First-principles data

According to r2SCAN+rVV10, KAgSnBr6 (P-31c) has a mean Bader basin volume (K) of 21.9 Å³, a mean Bader basin volume (Ag) of 20.2 Å³, a mean Bader basin volume (Sn) of 14.7 Å³ and a mean Bader basin volume (Br) of 39.2 Å³. According to r2SCAN+rVV10, Ca8Sb5As (#82) has a states at Fermi level with spin-orbit coupling of 0.58 per eV per atom. At the r2SCAN+rVV10 level, CuInZrTeSe2 (#63) shows a field gradient Vzz (Te) of -8.08 ×10²¹ V/m², a field gradient's asymmetry (Te) of 0.76, a field gradient Vzz (Se) of 5.65 ×10²¹ V/m² and a field gradient's asymmetry (Se) of 0.00. According to r2SCAN+rVV10 shifted to the HSE06 gap, C17H14ClN3O4 (#15) has a refractive index at 589 nm (along c) of 1.56, a refractive index at 589 nm (along b) of 1.98 and a refractive index at 589 nm (perpendicular to the bc plane) of 2.15. At the r2SCAN + SOC level, Zn5TeSe4 (#160) shows a valence spin splitting of 0.00 meV, a conduction spin splitting of 0.00 meV and a conduction spin splitting coefficient α of 0.07 eV Å. At the r2SCAN+rVV10 level, NbVCSe2 (P3m1) shows a formation energy of -0.8 eV per atom. At the r²SCAN level, HoCuW2O8 (#13) shows an electron mass (along b) of 2.2 m_e, an electron mass (at 3° from [10−1]) of 2.8 m_e and an electron mass (at 22° from the normal to the bc plane) of 8.2 m_e. At the r2SCAN+rVV10 level, C18H16N2O (P-1) shows a nearest neighbours (C–H) of 1.08 Å, a nearest neighbours (C–O) of 1.23 Å, a nearest neighbours (C–N) of 1.33 Å and a nearest neighbours (C–C) of 1.35 Å. According to r²SCAN, ZrTi3In3 (#176) has an electrons per atom (filled shells, In 5p) of 2.3 and a band centre from the Fermi level (filled shells, In 5p) of -2.88 eV. According to r2SCAN+rVV10, C10H13Cl3N4Ni (Cc) has an other spins edge below the valence band top of 0.05 eV and an other spins edge above the conduction band bottom of 1.50 eV. At the r²SCAN level, Sc5SiS5 (#12) shows a states at the Fermi level of 0.21 per eV per atom. According to r²SCAN, Nb5GaGe2 (I4/mcm) has a mean Bader charge (Nb) of 0.68 e, a mean Bader charge (Ga) of -1.07 e and a mean Bader charge (Ge) of -1.17 e. According to r²SCAN, Gd3AmS6 (#11) has a sizes of spin moments (with spin-orbit coupling, Gd) of 6.93 μB, a sizes of spin moments (with spin-orbit coupling, Am) of 5.73 μB and a net spin moment (with spin-orbit coupling) of 5.84 μB per formula unit. According to r²SCAN, K4TlY3O8 (R-3m) has a distance to the next valence band of 0.20 eV. According to r²SCAN, Hf6PtSn2 (#189) has a states at Fermi level with spin-orbit coupling of 0.60 per eV per atom. At the r²SCAN level, La2RhN3 (#71) shows an interband ε2 (3 eV) of 7.0 and an interband ε2 (5 eV) of 10. According to r2SCAN+rVV10, Rb3Cu2HgCl9 (P-3m1) has a formation energy of -1.4 eV per atom. At the r²SCAN level, Ba2ZnGa3 (#8) shows a mean Bader basin volume (Ba) of 27.4 Å³, a mean Bader basin volume (Zn) of 22.6 Å³ and a mean Bader basin volume (Ga) of 25.8 Å³. According to r²SCAN, Ba4GeP (#141) has a plasma frequency of 1.98 eV, a rms Fermi velocity of 5.22 ×10⁵ m/s, a resistivity times mean free path of 67.5 ×10⁻¹⁶ Ω m², a lowest plasma frequency of 1.93 eV, a highest plasma frequency of 2.01 eV and a resistivity times mean free path along best axis of 65.3 ×10⁻¹⁶ Ω m². According to r²SCAN, Ag4ZnGa (Pmm2) has a mean Bader charge (Ag) of -0.12 e, a mean Bader charge (Zn) of 0.26 e and a mean Bader charge (Ga) of 0.21 e. According to r²SCAN, BaPd2Si (#166) has a states at the Fermi level per eV per atom of its element (Ba 5d) of 0.51, a states at the Fermi level per eV per atom of its element (Pd 4d) of 0.28 and a states at the Fermi level per eV per atom of its element (Si 3p) of 0.72. According to r²SCAN, SrCd2Ga2 (#139) has an elastic constant (C11) of 103 GPa, an elastic constant (C12) of 13.6 GPa, an elastic constant (C13) of 36.3 GPa, an elastic constant (C33) of 96.6 GPa, an elastic constant (C44) of 36.1 GPa and an elastic constant (C66) of 25.0 GPa. According to r2SCAN+rVV10, C5H9Br4FeN2 (#4) has a Neel temperature of 15 K, a mean field temperature of 34 K, a Curie Weiss temperature of -31 K and a magnon bandwidth of 3.7 meV. At the r²SCAN level, Ca3Zn2Al7 (R-3m) shows a formation energy of -0.3 eV per atom.